Simulation summary

Calculations on Li2PbHgF8 (C2/m) with r2SCAN yield a conduction-band density-of-states effective mass of 0.83 mₑ, an effective density of states in the conduction band at 300 K of 1.9e+19 cm^-3, an E_CB2 − E_CB1 of 1.98 eV, a hole effective mass m_p* of 3.1 mₑ, a DOS effective mass m*_DOS (holes) of 11 mₑ and an effective DOS N_v (T = 300 K) of 8.6e+20 cm^-3.